Calculated properties

elementary step CHCHO* + * → HCO* + CH* on W(110)
functional: harmonic transition-state theory on optB88-vdW//rev-vdW-DF2
remark: the same calculation in rev-vdW-DF2 missed its lab check on barriers
log10 k_fwd (s⁻¹) at 200 °C: 6.9
log10 k_fwd (s⁻¹) at 300 °C: 8.0
log10 k_fwd (s⁻¹) at 400 °C: 8.7
base-10 logarithm of the per-site reverse rate constant in s⁻¹ at 300 °C and unit coverages: -0.3

F-terminated α-Al2O3(0001) with a bridging F coverage of 15.3 nm⁻², surface F atom (bonded to 2 Al; level with the surface's top heavy atom; one of 21 alike)
functional: PBEsol ΔSCF on r2SCAN+rVV10 geometries
remark: its lab check passed, but had no case like this
vacuum-referenced F 1s core-level binding energy calibrated against one experimental peak: 692.89 eV

a-Si3N4 with 4.3 NH2/nm² and 4.3 NH/nm², reaction Zr(NMe2)4 → ZrC8H24N4* (in which the surface's N-Si bond parts; Zr(NMe2)4 = tetrakis(dimethylamido)zirconium), cell footprint 1.16 nm²
functional: r2SCAN+rVV10
remark: one patch of a glass that a learned potential made; the slab has a lower form
Bader charge on the reacting Si atom in the transition state: 3.08 e

gaseous TaCl5
functional: PBE0-D3(BJ)
permanent electric dipole moment: 0.01 D
E_HOMO: -9.15 eV
calculated E_LUMO − E_HOMO: 5.49 eV
zero-point vibrational energy (ZPVE): 17.2 kJ/mol
standard molar entropy at 298 K: 399 J/(mol K)
harmonic frequency of the mode with the highest IR intensity: 409 cm^-1

C [Fd-3m], Cd on C's site
functional: G₀W₀@r2SCAN + r2SCAN relaxation energies
remark: not converged with the cell's size; the host's gap may be too narrow; not checked against measurements
trap level E_t − E_v (-/2-): 3.82 eV

gaseous ZrF4(PH3), name: tetrafluoro(phosphine)zirconium
functional: binary-encounter-Bethe (BEB) theory on Hartree-Fock orbitals with an ωB97M-V threshold
remark: not checked against measurements; Hartree-Fock's electronic state may differ from DFT's
total electron impact ionisation cross-section at 12 eV: 0.0386 Å²
total electron impact ionisation cross-section at 15 eV: 0.372 Å²
total electron impact ionisation cross-section at 20 eV: 1.90 Å²
total electron impact ionisation cross-section at 30 eV: 5.44 Å²
total electron impact ionisation cross-section at 50 eV: 8.95 Å²
total electron impact ionisation cross-section at 70 eV: 10.3 Å²

pristine TiN(100), reaction Hf(MeCp)2Me(OMe) → C14H19HfO* + H* (by C-H scission, with the H going to the surface's N; Hf(MeCp)2Me(OMe) = methoxo(methyl)bis(methylcyclopentadienyl)hafnium), cell footprint 1.16 nm²
functional: r2SCAN+rVV10
remark: not checked against measurements
energy change of reaction from isolated reactants to adsorbed products: -0.57 eV

Bi on Mo's site in free-standing monolayer 2H-MoS2
functional: HSE06
remark: such sites, shapes and spins missed their lab check
shortest Bi–S bond length, charge state +1: 2.64 Å
Bader net charge on bismuth in charge state +1: 1.33 e
total spin moment, charge state 0: 1 μB
shortest Bi–S bond length, charge state 0: 2.62 Å
Bader net charge on bismuth in charge state 0: 1.34 e
total spin moment, charge state -1: 0.0 μB

Sc2AlSi2 [P4/mbm], r2SCAN structure
functional: r2SCAN + Boltzmann transport with a constant relaxation time
remark: this method missed its lab check on Hall coefficients for a constant mean free path
low-field ordinary Hall constant at 295 K for a field applied along the a direction (positive if hole-like): 4.67 ×10⁻¹⁰ m³/C
weak-field ordinary Hall constant at 295 K for a c-axis field (positive if hole-like): -4.22 ×10⁻¹⁰ m³/C
direction-averaged ordinary low-field Hall coefficient R_H at 295 K (negative for electrons): 1.70 ×10⁻¹⁰ m³/C

N on O's site in amorphous In-Ga-Zn oxide (In:Ga:Zn = 3:2:1), at an O site originally bonded to Ga at 1.88 Å, Zn at 1.98 Å, In at 2.36 Å, In at 2.58 Å
functional: r²SCAN
remark: a learned potential made the glass; not checked against measurements, and a related check on crystals missed; a single hole may be bound too weakly; one site in one model
donor ionization energy (+/0): 0.79 eV
trap depth E_c − E_t (0/-): 0.81 eV
trap level E_t − E_v (+/0): 0.53 eV
acceptor ionization energy (0/-): 0.51 eV

gas-phase dissociation Al(CH2Ph)Cl2⁺ → Al(CH2Ph)Cl + Cl⁺
functional: ωB97M-V//ωB97X-D3(BJ)
remark: not checked against measurements
reaction energy for dissociation at 0 K: 9.88 eV

am-Ga2O3, H atom (neighbours Ga at 1.77 Å (which has 4 O); nearest O at 1.86 and 2.54 Å) at interstitial H (charge 0; as H on metal; nearest metals Ga at 1.8 Å, Ga at 2.3 Å, Ga at 2.7 Å, Ga at 3.0 Å and Ga at 3.0 Å)
functional: HSE06 on r2SCAN geometries
remark: a learned potential made the glass; this form is never the stable one in HSE06
spin-up minus spin-down s-electron count in the atomic PAW sphere: 0.232 electrons